Computed values

r2SCAN molecular dynamics gives one impact of a neutral 25 eV Ar atom on p(2×2)-reconstructed clean Si(100) with buckled dimers (tilted 75° from normal incidence, impact parameter 0.90 Å relative to the outermost Si and 1.96 Å relative to Si 0.7 Å under the top, 0 K, depth referenced to the highest host atom (negative above)) (remark: one trajectory, not a mean) a slab kinetic energy at 36.9 fs of 0.12 eV, a slab kinetic energy at 42.9 fs of 0.12 eV, a slab kinetic energy at 66.8 fs of 0.14 eV, a slab kinetic energy at 86.7 fs of 1.17 eV, a slab kinetic energy at 92.1 fs of 2.49 eV and a slab kinetic energy at 125.5 fs of 3.23 eV.
r2SCAN molecular dynamics gives one impact of a neutral 25 eV Cl atom on fluorinated (-111) surface of monoclinic HfO2 with 18.3 fluorine atoms per square nanometer (normal incidence at 0 K, aimed 0.1 Å off the highest Hf, the path missing an F 1.8 Å above the top by 0.54 Å and a top-level Hf by 0.10 Å, z measured downward from the host's highest atom, negative above it) (remark: one trajectory, not a mean) a slab kinetic energy at 0.8 fs of 0.00 eV, a slab kinetic energy at 6.2 fs of 0.00 eV, a slab kinetic energy at 11.6 fs of 0.01 eV, a slab kinetic energy at 17.3 fs of 0.64 eV, a slab kinetic energy at 21.1 fs of 3.49 eV and a slab kinetic energy at 25.4 fs of 10.65 eV.